Calculated properties

NaGaSi (P63/mmc), (11-20) surface, 8.2 Å film / HISS / calculated lowest direct bandgap: 0.834 eV
Fe4AsPO11 (P1) / DFT-r2SCAN (remark: not the ground state) / calculated band-gap energy: 0.36 eV
anti-NiAs-type niobium mononitride / LDA (VWN)+SOC / average DOS within approximately ±0.4 eV of the Fermi level: 0.223 states/eV per atom
ScYLa2O6 (No. 14) / SevenNet-0 (machine-learned potential) / lowest zone-center optical phonon frequency (negative if imaginary): 70.90 cm^-1
MoTa (100) surface (No. 129), 8.0 Å thin film / DFT-HSE06 (remark: doubtful: it includes the strain energy of another functional's geometry) / surface energy per unit area: 3.54 J m⁻²
VZnInF6 (11-20) surface (No. 149), 5.3 Å thin film / DFT-HSE06 / maximum site-projected spin moment: 1.578 μB
SnAu (001) surface (No. 62), 5.6 Å thin film / DFT-PBEsol / work function Φ: 4.43 eV
Ni3Fr2S4 (No. 69), neutral V_{Ni} (site 1 of 2), 36 atoms per supercell, pure elements as reference / DFT-PBEsol / energy of formation: 2.21 eV
RuMoNbC (No. 187), niobium-site vanadium, substitution level 1/8 / r2SCAN+SOC (remark: doubtful: it includes the strain energy of another functional's geometry) / substitution energy: -0.19 eV
MnK2H6 (No. 225), Bi_{Mn}, substitution level 1/4 / PBEsol+DMFT / largest local d moment surviving at long times in the paramagnet: 3.287 μB / maximum equal-time d-shell moment: 3.454 μB
CuTi6TeSe (No. 174) / DFT-r2SCAN / average DOS within approximately ±0.4 eV of the Fermi level: 0.732 states/eV per atom / energy of mixing ΔE_mix (reference states: Ti6CuTe2 and Ti6CuSe2, both in space group P-62m): 6.572 meV/atom
Pd2PtHf (No. 123) / DFT-PBEsol / average DOS within approximately ±0.4 eV of the Fermi level: 0.344 states/eV per atom / G_H: 103.7 GPa / E_Hill: 269.1 GPa / elastic tensor component C11: 328.9 GPa / elastic tensor component C12: 180.4 GPa / elastic tensor component C13: 163.7 GPa
Sn3Ge2Si7 (Pm) / DFT-HSE06 / calculated widest band gap in the vicinity of the Fermi level: 0.810 eV / calculated energy gap between occupied and unoccupied states: 0.810 eV
VWTa2S8 (No. 156), neutral Va_{S} (site 5 of 8), 36 atoms per supercell, pure elements as reference / DFT (LDA) (remark: doubtful: it includes the strain energy of another functional's geometry) / energy of formation: 1.41 eV
La4IrRh3Au2 (Cm) / DFT-PBEsol / average DOS within approximately ±0.4 eV of the Fermi level: 0.618 states/eV per atom / G_H: 23.74 GPa / E_Hill: 65.59 GPa / maximum zone-centre phonon frequency ω_max of the modelled cell: 168.4 cm^-1 / energy of mixing ΔE_mix (reference states: La2Rh2Au and La2Ir2Au, both in space group Cmmm): 0.108 meV/atom / Poisson's ratio (Voigt–Reuss–Hill average): 0.381
V (Pm-3n), (001) surface, 11.2 Å film / MS-PBEl (remark: doubtful: it includes the strain energy of another functional's geometry) / surface energy per unit area: 2.79 J m⁻² [expt.: V (bcc, Im-3m): mean surface energy 2.5 J/m²]